Simulation summary

- gaseous SiBr, name: bromosilylidyne radical: binary-encounter-Bethe (BEB) theory on Hartree-Fock orbitals with an ωB97M-V threshold (remark: this method missed its lab check) maximum of the total ionization cross section σ$_{ion}$(E) for electron collisions 8.18 Å²
- clean (101) face of TiO$_{2}$ in the anatase structure, F atom (bonded to Ti of the surface; F-surface Ti 1.77 Å) of reacted XeF2 (split into Xe (with no bond to the surface) and 2 × F (on Ti)), adsorbed at a surface density of 0.86 × 10¹⁴ per cm²: r2SCAN on r2SCAN+rVV10 geometries (remark: other products may be lower) ground-state Bader charge of F -0.61 e, Bader charge on core-ionised F, counting the hole's positive charge 0.04 e, Bader electrons gained by the adsorbate upon core-hole creation (overestimates the charge transfer) 0.32
- Si$_{2}$N$_{2}$O (amorphous), reaction Si-N + CH3OH → Si-OCH3 + H-N of one molecule with one Si-N bond, at one 1.74 Å Si–N bond selected for a low-energy product, attacked Si coordinated by 1 O and 3 N, leaving N by 3 Si at 115° and 121° to that bond: transition-state theory on r2SCAN+rVV10 (remark: not checked against measurements; a learned potential made the glass; other bonds change too; the attacked bond doesn't fully break; no tunnelling or back reaction) log10 of the reaction rate per bond in s⁻¹ at 400 °C, in equilibrium with the gas at 1 bar -8.7, log10 of the reaction rate per bond in s⁻¹ at 900 °C, in equilibrium with the gas at 1 bar -3.5
- amorphous In-Zn oxide (In:Zn = 1:3), O atom (neighbours Zn at 1.92 Å (which has 4 O), Zn at 1.98 Å (4 O), Zn at 2.04 Å (4 O), Zn at 2.14 Å (4 O); 2.38 Å from the defect) at an O vacancy holding two H (charge 0; as two H on metals; the missing O was bonded to 4 Zn; nearest metals Zn at 1.7 Å, Zn at 2.0 Å, Zn at 2.5 Å, Zn at 3.1 Å and Zn at 3.4 Å): LAK on r2SCAN geometries (remark: such values missed their lab check; a learned potential made the glass; includes a lasting rearrangement of the glass; the sign means little, as η is near 1) ¹⁷O quadrupole coupling constant (C_Q) -2.69 MHz, electric-field-gradient (EFG) asymmetry η 0.94
- amorphous mixed oxide of indium, gallium and zinc in the atomic proportions 3:1:1, Zn atom (bonded to 4 O; 2.51 Å from the defect) at an O vacancy (charge 0; the missing O was bonded to 2 In and 2 Zn; nearest metals In at 1.6 Å, In at 1.8 Å, Zn at 2.3 Å, Zn at 2.5 Å and Zn at 3.2 Å): HSE06 on r2SCAN geometries (remark: such values missed their lab check; a learned potential made the glass; includes a lasting rearrangement of the glass) C_Q (e²qQ/h) of ⁶⁷Zn 26.7 MHz
- the reaction Ru(Me-amd)2(CO)2* + O* → Ru(CH3NC(CH3)NCH2)(Me-amd)(CO)2* + OH* on Ru(0001) precovered with 5.0 O per nm², 1.59 nm² cell, Me-amd: N,N'-dimethylacetamidinate: rev-vdW-DF2 (remark: this method missed its lab check on clean surfaces' barriers) barrier height from the separately adsorbed reactants 1.40 eV
- Mo$_{2}$C (Pbcn, #60), Ta diffusing by the vacancy mechanism, Mo-site substitution plus Mo vacancy, a < c < b cell convention: optB86b-vdW on r2SCAN geometries (remark: not checked against measurements) impurity–vacancy binding energy (positive if attractive) 0.02 eV
- hydroxylated α-Al2O3(0001), with 15.3 bridging OH per nm², C atom (in a molecule with no bond to the surface; bonded to 3 H and C; one of 6 alike) of intact adsorbed 2,2,6,6-tetramethyl-3,5-heptanedione (enol), coverage 0.73 per nm²: r2SCAN ΔSCF on r2SCAN+rVV10 geometries (remark: its lab check passed, but had no case like this) C 1s BE (vs. E$_{vac}$ of the adsorbate-free surface, one-point calibration to experiment) 289.71 eV
- hydroxylated monoclinic ZrO2(-111), with 4.5 bridging OH per nm², ordered monolayer of the silanetriol C12H28O3Si (O-H* + R-Si(OH)3 → O-Si(OH)2R* + H2O, R = dodecyl): BEEF-vdW on rev-vdW-DF2 geometries (remark: this kind of calculation missed its lab check; the silanes aren't cross-linked; at one density or more, includes a rearrangement of the surface; at one density or more, protons moved, so the layer isn't quite the equation's product) energetically most favourable coverage on a per-molecule basis, of 2.25 and 4.51 2.25 molecules/nm²
- the reaction AlH(dmap)* → AlH* + dmap* on Al-terminated NiAl(100), dmap: 1-dimethylamino-2-propoxide: harmonic transition-state theory on rev-vdW-DF2 (remark: this method missed its lab check on barriers) lg(k$_{fwd}$/s⁻¹) at 200 °C 0.5, lg(k$_{fwd}$/s⁻¹) at 300 °C 2.7, lg(k$_{fwd}$/s⁻¹) at 400 °C 4.3, 300 °C reverse rate constant per site at unit coverages, log10(k/s⁻¹) 1.6
- 2H-WSe$_{2}$ (P6$_{3}$/mmc, #194), complex formed by O substituting for Se and Nb substituting for W, 2H structure with measured lattice constants, Cs-symmetric defect in charge state -1: PBEsol mean separation of the defect's oxygen atom from 2 neighbouring tungsten atoms 2.052 Å
- α-Ge, complex formed by a P substitutional and a P substitutional, overall spin moment 1 μB when the defect charge is +1, 0 μB when it is 0: HISS (remark: the pair isn't bound at some charges) mass-weighted displacement ΔQ between charge states +1 and 0 2.60 amu^½ Å, max. atomic displacement, +1/0 0.14 Å
- α-quartz SiO$_{2}$ (P3$_{2}$21, #154), complex formed by Mg substituting for Si and Al substituting for Si, lowest formation energy configuration for each q: HSE06 (remark: depends on the cell's size; not checked against measurements) minimum eigenvalue of the elastic dipole tensor P(q = -1), electron chemical potential at the VBM (positive for a defect that expands the host) -7.8 eV, middle principal elastic dipole moment at charge -1, Fermi level at VBM (sign convention: positive expands the crystal) 10.8 eV, highest principal component of the elastic dipole tensor, P$_{max}$ (charge state -1, Fermi level at the valence band maximum, positive for expansion of the host) 17.3 eV
- the reaction SiClN(C(CH3)(NCH3))(CH3)* → Me-amd* + SiCl* on Co/Si-terminated CoSi2(110), Me-amd: N,N'-dimethylacetamidinate: rev-vdW-DF2 (remark: not checked against measurements) reaction energy for separately adsorbed reactants and products -0.54 eV
- cluster of 6 Sn atoms on the bare GaAs(110) surface, lowest-energy structure found, unreacted with the surface: rev-vdW-DF2 (remark: the same calculation in r2SCAN+rVV10 missed its lab check; the program warned about an electronic state; the flat form isn't level) E$_{b}$ = (E$_{slab}$ + n E$_{atom}$ − E$_{cluster}$/slab)/n 3.12 eV
- MgAl$_{2}$O$_{4}$ spinel, W substituting for Mg: DD-RSH-CAM (remark: a further charge may be stable) highest thermodynamically stable charge state 4 e, lower end of the stable charge-state range -2 e
- interstitial O near the a-Al$_{2}$O$_{3}$/a-SiO$_{2}$ interface, host: amorphous Al$_{2}$O$_{3}$, depth from interface 1: 2.6 Å, coordination at charge +1: 1 Al + 1 Si, at charge -2: 1 Al + 1 Si: HSE06 (remark: one site in one model; a metastable level; the glass itself may hold the carrier; the defect moves or rebonds away from this site; this method missed its lab check) optical (vertical) transition level ε$_{opt}$(+1→0) with respect to the valence band maximum of amorphous Al$_{2}$O$_{3}$ 2.95 eV, reorganisation energy released in charge state 0 after vertical charge transition from +1 1.96 eV, optical (vertical) transition level ε$_{opt}$(0→+1) with respect to the valence band maximum of amorphous Al$_{2}$O$_{3}$ -0.21 eV, reorganisation energy released in charge state +1 after vertical charge transition from 0 1.20 eV, mass-weighted displacement ΔQ between charge states +1 and 0 3.9 amu^½ Å
- zincite (ZnO), complex formed by F substituting for O and Ag substituting for Zn, charge +1, spin 1/2, about Cs symmetry, nucleus: O with 3 Zn at 1.94 to 1.99 Å and 1 Ag at 2.05 Å, 2.05 Å from the atom with the most spin, mean of 2 alike: DD-PBE0 on HSE06 geometries ¹⁷O Fermi contact term -18.3 MHz, ¹⁷O anisotropic hfi parameter (A∥ − a)/2 -23.3 MHz, ¹⁷O quadrupole coupling constant -2.05 MHz, Voronoi spin population of the atom 0.137 electrons
- rock-salt PbSe, In substituting for Pb, Δμ$_{i}$ = 0 for all elements, relative to the elemental phases: HSE06 (remark: not checked against measurements) formation energy with the Fermi level at midgap 0.26 eV, most stable charge state with the Fermi level at midgap 1 e, formation energy at the VBM for charge state +1 -0.10 eV, formation energy at the VBM for charge state -1 1.02 eV
- Ge(001)-2x1:H, reaction Ge2H6(g) + H* → GeH3* + GeH4(g) (exchange with a surface group; the molecule's Ge atom gives one of its own H atoms to the leaving group, and takes the surface's) at a surface Sn atom next to Ge, 2.56 nm² supercell: r2SCAN+rVV10 (remark: not checked against measurements; the path's product lies well above the lowest) E(separated products) − E(separated reactants) 0.70 eV, E$_{rxn}$ with the gaseous product still adsorbed, relative to the separated reactants 0.53 eV, desorption energy of the volatile product 0.17 eV
- Zr interface diffusion at the Ir(111) ∥ α-quartz SiO$_{2}$(0001) CSL interface (O-terminated), 13:4 surface unit cells, twist angle 13.9°, in-plane strain in SiO$_{2}$ of -0.4% and -0.4%: r2SCAN (remark: this method missed its lab check; an idealized interface; metastable, as the host can rebuild around the defect; the defect probably lies lower away from the interface; may depend on the cell's width) sum of migration energy along [$\bar{1}$01] and any defect formation energy 2.21 eV, sum of migration energy along [1$\bar{2}$1] and any defect formation energy 2.21 eV, activation energy in the easiest direction minus the bulk value -1.89 eV, difference between grain-boundary and bulk activation energies plus segregation energy (lowest-barrier direction) -5.68 eV
- an antiparallel bilayer of MgCl2 on SnS2 in AbC CbA stacking, sites lettered from the bottom, anions in capitals, strained to a common lattice: optB86b-vdW (remark: not checked against measurements) relative stacking energy (AbC AcB set to zero) 56.60 meV per unit cell, distance from the top atomic plane of the lower layer to the bottom atomic plane of the upper layer 3.654 Å, ΔV (top vacuum − bottom vacuum) 53.3 mV
- Al(N(CH3)2)2I adsorbed on Al/Cu-terminated η2-CuAl(001) (axes b < c < a): optB88-vdW//rev-vdW-DF2 (remark: the same calculation in rev-vdW-DF2 missed its lab check on binding energies) harmonic Gibbs free energy of adsorption at 10 Pa and 200 °C -1.79 eV, harmonic Gibbs free energy of adsorption at 10 Pa and 300 °C -1.46 eV, harmonic Gibbs free energy of adsorption at 10 Pa and 400 °C -1.13 eV
- gas-phase abstraction pathway from MoOCl$_{3}$ + SiCl$_{3}$ to MoOCl$_{2}$ + SiCl$_{4}$: transition-state theory with Eckart tunneling on ωB97M-V//ωB97X-D3(BJ) (remark: not checked against measurements; overstated, as the saddle lies below the reactants) log₁₀ of the rate coefficient in cm³ molecule⁻¹ s⁻¹ at 100 °C in the high-pressure limit -9.9, log₁₀ of the rate coefficient in cm³ molecule⁻¹ s⁻¹ at 200 °C in the high-pressure limit -11.0, log₁₀ of the rate coefficient in cm³ molecule⁻¹ s⁻¹ at 300 °C in the high-pressure limit -11.9, log₁₀ of the rate coefficient in cm³ molecule⁻¹ s⁻¹ at 400 °C in the high-pressure limit -12.5
- gas-phase dissociative ionization e⁻ + Cu(acac)(NMe3) → Cu(NMe3) + acac⁺ (rearranged) + 2 e⁻, acac: acetylacetonato: r2SCAN-D4//ωB97X-D3(BJ) (remark: not checked against measurements) thermochemical threshold at 0 K 12.51 eV
- a-Ga$_{2}$O$_{3}$, O atom (bonded to 3 Ga; 3.05 Å from the defect) at interstitial H (charge -1; as a hydroxyl; nearest metals Ga at 2.4 Å, Ga at 2.4 Å, Ga at 2.9 Å, Ga at 3.3 Å and Ga at 3.4 Å): r2SCAN (remark: not checked against measurements; a learned potential made the glass; metals trap two of the electrons; includes a lasting rearrangement of the glass; without the cell's charged background, about 0.2 eV higher per unit of positive charge; with the core hole its sign may differ) initial-state O 1s core-level binding energy shift relative to the O average in the defect-free film 0.13 eV, defect-induced initial-state shift in the O 1s binding energy of the same atom 0.14 eV
- protolytic elimination of HF from NbH$_{2}$F$_{3}$ + H$_{2}$ to form NbH$_{3}$F$_{2}$ in the gas phase: CCSD(T)//ωB97X-D3(BJ) (remark: the same calculation in ωB97M-V missed its lab check on transition metals' reaction enthalpies) ΔH$_{rxn}$ at 298 K 104.3 kJ mol⁻¹
- added Ir atom in a-Zr$_{2}$Al$_{2}$O$_{7}$, charge state +1, averaged over cells: PBEsol on r2SCAN geometries (remark: not checked against measurements; a learned potential made the glass; a lower path may be missing) ΔE‡ for 10 Å migration from the lowest-energy site 3.79 eV
- a-InZnO (In:Zn = 1:2), Zn atom (bonded to 4 O at 1.95 to 2.02 Å), defect-free, melt-quenched sample 6: HSE06 on r2SCAN geometries (remark: such values missed their lab check; a learned potential made the glass) C_Q (e²qQ/h) of ⁶⁷Zn -16.5 MHz
- first transition state in the aqueous cleavage of the Zr-O bond of Zr(OSiH3)2(OH)-OSiH3 (a cluster model of a silicate of Zr) by H2O2 (keeping its O-O bond), 3 further explicit waters, etchant at 1 mol/L, a path on which the metal first binds the new group; at this point: Zr-O forms: ωB97M-V/SMD//B3LYP-D4 Wiberg bond index (WBI) for the Zr-O bond to the departing group 0.90, IAO-derived charge of the zirconium center 1.77 e, IAO atomic charge on the departing O atom -0.90 e, forming-bond Zr–O Wiberg index 0.07
- Re_Cu in a-Cu$_{50}$Ta$_{50}$, averaged over the different sites: PBEsol on r2SCAN geometries (remark: not checked against measurements; a learned potential made the glass; only 2 sites gave a value) substitutional formation energy referenced to bulk Re and bulk Cu -0.01 eV
- diamond cubic Si (Fd$\bar{3}$m, #227), complex formed by Cl in an interstitial position and an As substitutional, spin state with total moment 1 μB for defect charge +1 and 0 μB for defect charge 0, metastable form of the defect at charge 0: DD-r2SCAN (remark: one charge is never the lowest (negative U); other motions may carry the capture; one vibration describes it poorly; such barriers missed their lab check, and real ones can be far lower) Marcus activation energy for hole capture by the defect in charge state 0 0.30 eV